Calculated properties

Crystal & Symmetry & System & Functional & Minimum MLIP antisite pair formation energy (cells relaxed with the MLIP, not with DFT) [eV] & Lowest alternative site-ordering energy with the crystal as zero, by MLIP on cells optimised with the MLIP and not DFT (smallest cells, or any cell when clearly below zero) [meV atom⁻¹] \\
\hline
tetragonal ReAlGe & I4mm, #107 & pair: Al Ge & a learned potential & 0.37 & 29 \\